* CN adlayer on the Si-terminated MoSi2(112) surface (tetragonal phase), A = 1.24 nm²: r2SCAN+rVV10//rev-vdW-DF2 (remark: not checked against measurements; the surface itself rearranges; at best metastable in rev-vdW-DF2; lies above a mixture of thinner and denser layers in rev-vdW-DF2) coverage-dependent average formation energy per adsorbate, θ = 6.5 nm⁻², relative to CH4, NH3 and H2 in the gas phase 3.05 eV
* an adlayer of CN on Co/Si-terminated CoSi(100), 1.17 nm² cell: RPBE//rev-vdW-DF2 (remark: not checked against measurements; the surface itself rearranges) coverage-dependent average formation energy per adsorbate, θ = 8.5 nm⁻², relative to CH4, NH3 and H2 in the gas phase 3.20 eV